First-principles data

GGA-PBEsol predicts that Mg₃MnO₄ in Pm3̄m, cubic ((001) plane strained biaxially by +1%) has a density of 4.065 g/cm³, a mean distance to the nearest neighbour of 2.114 Å, a shortest distance from Mg to its first shell of neighbours of 2.114 Å, a longest distance from Mg to its first shell of neighbours of 2.152 Å and a strain normal to the (001) plane of -0.790 %. As measured, KYS2 (R-3m) has a = 4.022 Å (α-NaFeO2 type, X-ray diffraction). GGA-PBE gives KYS₂ in R3̄m, rhombohedral a density of 3.047 g/cm³, a mean distance to the nearest neighbour of 2.880 Å, a lattice constant a of 4.053 Å, a lattice constant c of 22.08 Å and a mean distance from the Y site to its 6 nearest neighbours of 2.771 Å.